DFT results

crystal; symmetry; case; method; remark; result
Ba₃BPO₇; P6₃mc, no. 186; -; TPSS; -; directional harmonic mean hole mass ⟨1/m_h*⟩⁻¹ 1.943 m_e
Al6Sb5As; Pm; -3% uniaxial strain along [100]; GGA-PBEsol; -; "directional harmonic mean hole mass ⟨1/m_h*⟩⁻¹ 0.179 m_e; E_strain 6.309 meV atom⁻¹; uniaxial stress (tension positive) -2.346 GPa"
W₃SeO₁₂; P4, no. 75; -; GGA-PBEsol; -; atomic volume 13 Å³ per atom
Na₂NiSe₂O₆; R3̄m, no. 166; -; PBE+U; -; maximum spin magnetic moment on a single atom 1.790 μB
NbMnPb₂Si₂; C2/m, no. 12; -; revPBE; -; net magnetic moment μ 0.5 Bohr magnetons per atom
CuCl; -; sheet; DFT-LDA; -; lowest Γ-point phonon frequency excluding acoustic modes (imaginary reported as negative) 70.52 1/cm
Ag2AuIn3Sn2; Pm; on the lattice of Ag2CuIn3Sn2; GGA-PBE; -; "average distance from each atom to its closest neighbor 2.819 Å; average distance from the Au site to its 7 nearest neighbors 2.845 Å"
ordered Ga₀.₅Al₀.₅N; Pmn2₁, no. 31; 6 GPa; GGA-PBEsol; -; "unit-cell edge length a 3.117 Å; unit cell dimension b 5.395 Å; unit-cell parameter c 5.042 Å; density 4.885 g/cm^3; average distance from each atom to its closest neighbor 1.884 Å; shortest bond length from N to its first coordination sphere 1.868 Å"
Mg₂CaHgO₄; R3m, no. 160; 20 GPa; PBE+D3(BJ); doubtful; directional harmonic mean hole mass ⟨1/m_h*⟩⁻¹ 1.931 m_e
ζ′-Ag₂Ga; -; -; GGA-PBE; -; electronic density of states at the Fermi level N(E_F) 0.288 states/eV per atom
LaYCo₄Au₄As₄; Pm, no. 6; uniaxial strain ∥ [100]: +2%; MACE-MPA-0 (machine-learned potential); -; atomic volume 17 Å³ per atom
HfVCSi; R3m, no. 160; 5 GPa; GGA-PBEsol; doubtful: the average over energy may be far from the value at the Fermi level itself, and can even change the other way; density of states N(E) averaged over approximately E_F ± 0.2 eV 0.685 states/eV per atom